Calculated properties

formula & space group & method & remark & calculated band gap [eV] & measured \\
\hline
TeF4 & P2_12_12_1 & r2SCAN+rVV10 & - & 4.96 & - \\
LiNaSe & Pnma & r2SCANh & - & 3.82 & - \\
AgK2F6 & C2/m & r2SCANh & - & 1.65 & - \\
MoSe3 & Amm2 & HSE06 & - & 0.23 & - \\
GaBe4NTe4 & I-4 & HSE06 & - & 2.37 & - \\
MgPb2TeO6 & R-3 & HSE06 & - & 4.02 & - \\
CaPb(CO3)2 & R-3 & HSE06 & - & 5.67 & - \\
ZrAg7F15 & Cm & DD-r2SCANH with spin-orbit coupling & - & 1.18 & - \\
Tb2O2Te & I4/mmm & HSE06 & 4f levels left out & 1.85 & - \\
BiAlCdTe & R3m & HSE06 & - & 0.56 & - \\
Ag2S3O10 & C2 & HSE06 & - & 4.60 & - \\
NbLiO3 & C2/m & HSE06 & - & 3.52 & NbLiO3 (R3c): optical gap = 3.81 eV (powder, direct allowed Tauc fit, UV-Visible Tauc plot) \\